{"compound": "one added water molecule (whole or as two hydroxyls) in amorphous In-Zn oxide (In:Zn = 1:3)", "system": "at a site beside a void where it rests at charge 0 as two hydroxyls, with O bonded to Zn at 2.00 Å, Zn at 2.02 Å, Zn at 2.04 Å, and O bonded to In at 2.16 Å, Zn at 2.21 Å, Zn at 2.26 Å, Fermi level at the conduction band minimum, against water vapour", "method": "r2SCAN", "remark": "a learned potential made the glass; not checked against measurements, and a related check on crystals missed; without dispersion; one site in one model", "energy of formation for charge state 0 [eV]": -1.19}
{"compound": "HCOO on Ir(111) with 11.6 preadsorbed F atoms per nm²", "system": "surface cell area 1.03 nm²", "method": "r2SCAN+rVV10//rev-vdW-DF2", "remark": "the same calculation in rev-vdW-DF2 missed its lab check on clean surfaces", "formation energy relative to H2O(g), CH4(g) and H2(g) [eV]": 0.53, "change in adsorption energy relative to the clean surface (positive = weaker binding) [eV]": -0.60}
{"compound": "an O vacancy near the interface of amorphous Al2O3 on amorphous SiO2", "system": "5.2 Å into the amorphous Al2O3 from interface 1, at a site bonded to 4 Al, Fermi level at the VBM of amorphous Al2O3, against O2 molecules", "method": "HSE06", "remark": "one site in one model; not converged with the cell's size; not checked against measurements", "formation energy for a defect charge of -2 [eV]": 16.87}
{"compound": "substitutional N at the O site in amorphous InGaZnO4", "system": "at an O site originally bonded to Ga at 1.93 Å, Zn at 1.95 Å, Ga at 1.97 Å, Fermi level at the conduction band minimum, against ½N2 and ½O2", "method": "DD-PBE0", "remark": "a learned potential made the glass; not checked against measurements, and a related check on crystals missed; one site in one model; includes a lasting rearrangement of the glass", "energy of formation for charge state +1 [eV]": 5.79}
{"compound": "interstitial Cl in amorphous Ga2O3", "system": "at a site where it rests at charge -1 as a chloride ion, with Cl bonded to Ga at 2.30 Å, Ga at 2.56 Å, Fermi level at the conduction band minimum, against ½Cl2", "method": "HISS", "remark": "a learned potential made the glass; not checked against measurements; one site in one model", "energy of formation for charge state -1 [eV]": -1.51}
{"compound": "vacant Si site near the interface between a pseudomorphic Si0.5Ge0.5 layer and its Si(001) substrate", "system": "2.1 Å into the Si0.5Ge0.5 from interface 1, at a site bonded to 2 Ge + 2 Si, Fermi level at the VBM of Si0.5Ge0.5, against Si", "method": "r2SCAN", "remark": "one site in one model; not checked against measurements", "formation energy for a defect charge of -1 [eV]": 3.28, "formation energy for a defect charge of -2 [eV]": 3.48}
{"compound": "interstitial H near the interface of amorphous Al2O3 on amorphous InGaZn4O7", "system": "0.8 Å into the amorphous Al2O3 from interface 1, bonded to 1 O at charge +1, bonded to 1 Ga at charge -1, Fermi level at the VBM of amorphous InGaZn4O7, against H2 molecules", "method": "HSE06", "remark": "one site in one model; not checked against measurements", "formation energy for a defect charge of +1 [eV]": -2.71}
{"compound": "cyclo[CCHCHCHCHCH] adsorbed on W(110)", "method": "r2SCAN+rVV10//rev-vdW-DF2", "remark": "the same calculation in rev-vdW-DF2 missed its lab check", "formation energy with CH4(g) and H2(g) as reference states [eV]": 5.12}
{"compound": "Si(CH3)3 on the (0001) surface of cobalt", "method": "r2SCAN+rVV10//rev-vdW-DF2", "remark": "the same calculation in rev-vdW-DF2 missed its lab check", "formation energy relative to CH4(g), SiH4(g) and H2(g) [eV]": -0.27}
{"compound": "self-trapped holes (a peroxide at charge +2) in amorphous In-Zn oxide (In:Zn = 2:1)", "system": "on atoms within a few Å of an O site at the top of the valence band, originally bonded to Zn at 1.98 Å, Zn at 1.98 Å, In at 2.09 Å, In at 2.21 Å, Fermi level at the conduction band minimum, against the perfect film", "method": "DD-PBE0", "remark": "a learned potential made the glass; not checked against measurements, and a related check on crystals missed; one site in one model", "energy of formation for charge state +2 [eV]": 2.98}
{"compound": "near-interface oxygen vacancy in a-Al2O3/a-InGa3Zn2O8", "system": "at a depth of 2.4 Å in amorphous InGa3Zn2O8 from interface 1, with 2 Ga and 2 Zn nearest neighbors, E_F = E_VBM of a-InGa3Zn2O8, relative to molecular O2", "method": "HSE06", "remark": "one site in one model; includes a wider rearrangement of the stack; not converged with the cell's size; a lower structure may be missing; not checked against measurements", "formation energy for a defect charge of +2 [eV]": -1.54}
{"compound": "atomic H adsorbed on Ru(0001) precovered with 1.3 chd per nm²", "system": "1.59 nm² cell, chd: 1,3-cyclohexadiene", "method": "optB88-vdW//rev-vdW-DF2", "remark": "the same calculation in rev-vdW-DF2 missed its lab check on clean surfaces; the search may have missed a lower arrangement of the layer", "E_f [reference species: H2(g)] [eV]": -0.52}